Simulation summary

AlSb (aluminum antimonide) [F-43m], copper interstitial at the Al-core 30-degree Shockley partial, Burgers vector 1/6⟨112⟩, line along ⟨110⟩, glide plane (111), core structure: glide set, with its core atoms paired along the line, one defect per 17.5 Å of line; HSE06 on r2SCAN geometries (remark: the same calculation in r2SCAN missed its lab check in Si; includes the potential of a charged line, which depends on the cell); binding energy to the dislocation in charge state +1 (positive = attractive): 0.48 eV
aqueous-phase scission of the Si-O linkage by H3PO4 in the Si(CH3)(OH)2-OSiH3 cluster representing a low-κ SiCOH dielectric, 6 additional explicit H₂O, etchant at 1 mol L⁻¹, associative reaction path; ωB97M-V/SMD//B3LYP-D4 (remark: this method missed its lab check; the change with temperature is unreliable); Gibbs free energy barrier at 80 °C (largest rise from the reactants or any preceding minimum): 80.9 kJ mol⁻¹; log10 of the pseudo-first-order Eyring rate constant per bond in s⁻¹ at 80 °C and 1 mol/L etchant: 0.9; Gibbs free energy barrier at 160 °C (largest rise from the reactants or any preceding minimum): 97.5 kJ mol⁻¹; log10 of the pseudo-first-order Eyring rate constant per bond in s⁻¹ at 160 °C and 1 mol/L etchant: 1.2
CoSi2 [Fm-3m], Sb on Si's site near Si on Co's site; PBEsol + defect scattering theory (remark: not checked against measurements; probably only metastable against splitting into two defects); residual resistivity per atomic percent in the dilute limit: 8.78 μΩ cm per at.%
hydroxylated wurtzite ZnO(10-10) with 3.0 on-top OH, 3.0 μ-OH and 3.0 H2O per square nanometre, surface O atom (bonded to H and Zn, and to Zn of the adsorbate; accepting an H bond from O; 0.1 Å above the adsorbate-free surface's top heavy atom) beside the adsorbed product of the step O-H* + ZnEt2 → O-ZnEt* + C2H6, at a coverage of 0.75/nm²; r2SCAN ΔSCF on r2SCAN+rVV10 geometries (remark: its lab check passed, but had no case like this; the product may have lower forms); O 1s binding energy (referenced to the vacuum level of the adsorbate-free surface, calibrated to one measured line): 536.90 eV; XPS chemical shift of O 1s from the substrate component: 1.95 eV; initial-state part of BE(O 1s) − BE(substrate O 1s): 0.67 eV; final-state (screening) contribution to the O 1s binding energy shift from the substrate line: 1.28 eV
4H-silicon carbide [P63mc], C_i-F_i associate, 4H structure, net charge -2, Cs-symmetric geometry; RPBE at r2SCAN's lattice (remark: further local modes may be missing); carbon–carbon bond distance in the defect centre: 1.449 Å; average distance between the defect F atom and 3 neighboring Si atoms: 1.928 Å
originally unterminated anatase TiO2(001) in which 3.1 oxygen atoms per nm² have each been exchanged for 2 chlorine, A = 1.28 nm² per surface cell; HSE06//r2SCAN+rVV10 (remark: a rebuilt layer, which a real surface needn't reach; the starting surface has a lower form); vacuum level shift relative to the unmodified surface, referenced to the electrostatic potential deep in the slab: 1.34 eV
gallium-doped Si3Ge (P-4m2) containing 1.9×10²⁰ cm⁻³ of substitutional Ga_Si (0.521% of that sublattice), long-range-ordered alloy, q = 0 dopant with periodic images, nearest neighbors 2 Si and 2 Ge, r2SCAN lattice of the undoped host, site point group mm2, no SOC; TASK on r2SCAN geometries (remark: the same calculation in HSE06 missed its lab check; another form is close in energy, and other methods may prefer it); conductivity effective mass along c for the undoped host with rigid bands at the same hole concentration: 0.283 m_0; optical (conductivity) effective mass of holes normal to the c axis (undoped host, RBA, same carrier density): 0.288 m_0
a-InZnO (In:Zn = 5:1), In atom (with a share of the trapped electrons; neighbours O at 2.05, 2.06 and 2.43 Å; nearest metal In at 2.91 Å; 2.26 Å from the defect) at an O vacancy (charge 0; the missing O was bonded to 3 In; nearest metals In at 2.3 Å, In at 2.3 Å, In at 2.4 Å, In at 2.8 Å and In at 3.2 Å); r2SCAN ΔSCF (remark: not checked against measurements; a learned potential made the glass); In 3d BE shift vs. mean In BE of the defect-free film: 0.02 eV
ordered Mg0.5Zn0.5Se [P-4m2], point defect Ge_Se, ordered alloy, at the chemical-potential limit that minimizes the defect formation energy, μ_Ge = 0 eV and μ_Se = -1.66 eV referenced to the elements; r2SCAN+rVV10 with HSE06 band edges (remark: an unsure finite-size correction; not checked against measurements); formation energy at the VBM for charge state +3: 0.68 eV
Si(110) with a single hydrogen atom chemisorbed on each first-layer silicon atom, etch step (*Si)(*SiH)2Si• + CCl4(g) → (*Si)(*SiH)2SiCl + CCl3(g) (the dangling bond taking Cl from CCl4), 1.25 nm² slab model; RPBE//r2SCAN+rVV10 (remark: r2SCAN+rVV10 missed its lab check on barriers; no saddle was found; semilocal DFT tends to lower or remove radicals' barriers; the barrier from the intact adsorbed state is unknown); ΔE_overall (maximum of later-state minus earlier-state energy, incl. desorption): 0.00 eV
substitutional Ni on the Ru sublattice at the Σ9 (221)/[1-10] STGB in CsCl-type RuAl, solute coverage of one atom per 0.80 nm²; PBEsol (remark: not checked against measurements); E_seg at the most stable segregation site, relative to a substitutional site in bulk RuAl (negative if bound): -0.04 eV
adsorbate-free Co(0001), reaction OMe* + H* → MeOH (ligand's removal by adsorbed hydrogen; following MeOH → OMe* + H*), lateral cell area of 0.84 nm²; rev-vdW-DF2//r2SCAN+rVV10 (remark: not checked against measurements); forward activation energy, maximum minimum-to-transition-state rise: 1.54 eV; energy barrier of the reverse surface reaction, from adsorbed products: 0.79 eV; ΔE‡_overall, largest rise from any state to a subsequent one, desorption step included: 1.54 eV